We ran HISS on the (001) surface of Ni2Cu in I41/amd (15.7 Å film) (remark: doubtful) and found that its spin polarisation in the vicinity of the Fermi level is 18.00 %. We ran optB88-vdW on a (0001)-oriented film of VCo3 intermetallic (roughly 14 Å in thickness, outermost Co sites occupied by Fe) (remark: doubtful) and found that its D(E) averaged from about 0.2 eV below to about 0.2 eV above EF is 1.082 states/eV per atom, its spin polarisation in the vicinity of the Fermi level is -7.75 % and its maximum local spin moment is 1.978 μ_B.